Computed values

According to PBE0-D3(BJ)//ωB97X-D3(BJ), an intermediate of the gas-phase ligand exchange Zr(N(CH3)2)4 + AlCl3 → Zr(N(CH3)2)3Cl + Al(N(CH3)2)Cl2 (singlet, containing both reactant and product bonds, off the reaction pathway) (remark: not checked against measurements) has an enthalpy at 298 K with respect to the infinitely separated reactants of -215.4 kJ/mol.
According to PBE0-D3(BJ)//ωB97X-D3(BJ), the product complex of the gas-phase ligand exchange Ta((CH3)3CN)(N(CH3)2)3 + BCl3 → Ta((CH3)3CN)(N(CH3)2)2Cl + BCl2N(CH3)2 (S = 0) (remark: not checked against measurements) has an enthalpy at 298 K with respect to the infinitely separated reactants of -265.9 kJ/mol.
At the PBE0-D3(BJ)//ωB97X-D3(BJ) level, the reactant complex of the gas-phase ligand exchange TiCpCl3 + AlCl3 → TiCl4 + AlCpCl2 (singlet) (remark: not checked against measurements) shows an enthalpy at 298 K with respect to the infinitely separated reactants of -77.0 kJ/mol.
At the PBE0-D3(BJ)//ωB97X-D3(BJ) level, the reactant complex of the gas-phase abstraction Ta((CH3)3CN)(N(CH3)2)3 + OH → Ta((CH3)3CN)(CH3NCH2)(N(CH3)2)2 + H2O (multiplicity = 2) (remark: not checked against measurements) shows an enthalpy at 298 K with respect to the infinitely separated reactants of -207.9 kJ/mol.
At the PW6B95-D3(BJ)//ωB97X-D3(BJ) level, the product complex for the gas-phase ligand-exchange reaction WO2(C2H5)Cl + Zn(C2H5)2 → WO2(C2H5)2 + Zn(C2H5)Cl (S = 0) (remark: not checked against measurements) shows an enthalpy at 298 K with respect to the infinitely separated reactants of -110.5 kJ/mol.
At the PBE0-D3(BJ)//ωB97X-D3(BJ) level, the reactant complex (RC) for the ligand-exchange reaction ScHBr2 + BH3 → ScH2Br + BH2Br in the gas phase (S = 0) (remark: not checked against measurements) shows an enthalpy at 298 K with respect to the infinitely separated reactants of -255.0 kJ/mol.
At the r²SCAN-D4//ωB97X-D3(BJ) level, the product complex for the gas-phase ligand-exchange reaction GeH2(CH3)2 + Al(CH3)3 → GeH(CH3)3 + AlH(CH3)2 (S = 0) (remark: not checked against measurements) shows an enthalpy at 298 K with respect to the infinitely separated reactants of -20.6 kJ/mol.
At the r²SCAN-D4//ωB97X-D3(BJ) level, the reactant complex (RC) for the ligand-exchange reaction BH2Br + AlH3 → BH3 + AlH2Br in the gas phase (S = 0) (remark: not checked against measurements) shows an enthalpy at 298 K with respect to the infinitely separated reactants of -138.1 kJ/mol.
According to ωB97M-V//ωB97X-D3(BJ), the pre-reaction complex of the gas-phase oxidative addition Ru(CH2CHCHCH2)(CO)2 + H2O → RuH(CH2CHCHCH2)(OH)(CO)2 (S = 0) (remark: not checked against measurements) has an enthalpy at 298 K with respect to the infinitely separated reactants of -55.5 kJ/mol.
According to ωB97M-V//ωB97X-D3(BJ), the reactant complex of the gas-phase reaction Mo(MeCp)(CO)(NO) + SiF(OH)(OSiH3)2 → MoH(OSiF(OSiH3)2)(MeCp)(CO)(NO) (singlet; second reactant: a molecular model of a silanol beside a fluoride; surface modeled: silica) (remark: not checked against measurements) has an enthalpy at 298 K with respect to the infinitely separated reactants of -168.7 kJ/mol.
At the ωB97M-V//ωB97X-D3(BJ) level, an intermediate of the gas-phase ligand exchange Co(CH2CHCH2)(CO)3 + SiCl4 → CoCl(CO)3 + SiCl3CH2CHCH2 (singlet, whose only reacting bonds are the old Co-C and the new Co-Cl) (remark: not checked against measurements) shows an enthalpy at 298 K with respect to the infinitely separated reactants of 109.9 kJ/mol.